Q: What does HSE give for S on the Al site (SAl) in Ag2AlBS4 (I-4) (remark: further charges may be stable)?
A: The charge-state transition level (-/3-) referenced to the VBM is 2.11 eV and the charge-state transition level (-/3-) under the CBM is 1.12 eV.

Task: estimate the r²SCAN result for the (001) facet of magnesium germanium arsenide (MgGeAs2) (I-42d) (top layer half a plane of As, then MgGe).
Answer: surface formation energy 0.81 J m⁻²

Task: estimate the r²SCAN result for a randomly substituted solid solution of BaTi0.381Zr0.619O3 (Pm-3m).
Answer: volume per atom 14.1 Å³/atom

Task: estimate the HSE result for Si_i migration in zincblende indium phosphide (2+ charge state).
Answer: 3D migration barrier 1.30 eV

Q: What does r²SCAN give for O3-sodium titanium disulfide (10-14) (R-3m) (top layer S, then NaTi)?
A: The work function is 3.79 eV.

Q: What does r²SCAN give for a neutral Pd vacancy (VPd) in PdSn (Pnma) (Pd-rich)?
A: The unrelaxed formation energy E_f is 1.63 eV and the change in net magnetisation is 0.0 Bohr magnetons.

Q: What does r²SCAN with HSE06 band edges give for a native Ti interstitial (Ti_i) in orthorhombic Y2TiO5 (remark: further charges may be stable)?
A: The charge-state transition level (+/0) referenced to the VBM is 4.78 eV and the charge-state transition level (+/0) under the CBM is 0.41 eV.

Q: What does r²SCAN with HSE06 band edges give for Sr on the Mg site (SrMg) in SrMg3SiN4 (I4_1/a) (site 16f at 0.03 0.4 0.06)?
A: The unpaired electron count at charge +1 is 1 and the unpaired electron count at charge 0 is 0.00.